First-principles data

| Formula | System | Functional | Remark | Surface energy [J/m²] |
|---|---|---|---|---|
| (210) surface of antipolar orthorhombic (Pbca) ZrO2 | long axis a, bare, lowest termination found | r²SCAN+rVV10 | not checked against measurements | 1.87 |